We ran RPBE on a single Mo adatom on Co(0001) with a quarter monolayer of I (remark: it has partly or wholly broken a bond of the surface; functionals disagree on its spin; the added element's arrangement is assumed) and found that its adatom–Co bond length (shortest) at the lowest-barrier diffusion transition state is 2.22 angstrom, its height above the topmost atom of the clean surface at the saddle point of the lowest-barrier hop is -0.59 angstrom, its Bader charge at the saddle point for the most favorable hop is 0.70 e and its abs(μ_spin) on the adatom (Hirshfeld, easiest-hop saddle) is 1.11 μB. When a single H adatom on bare CoSi2(111), ending in a Si-Co-Si trilayer is calculated with r²SCAN+rVV10, the closest Co separation at the energetically most favourable adsorption site is 1.59 angstrom, the height h at the preferred adsorption site, above the top atom of the clean surface is 0.86 angstrom, the Bader charge at the most stable site is -0.44 e and the absolute Hirshfeld spin moment of the adatom at its most stable site is 0.00 μB.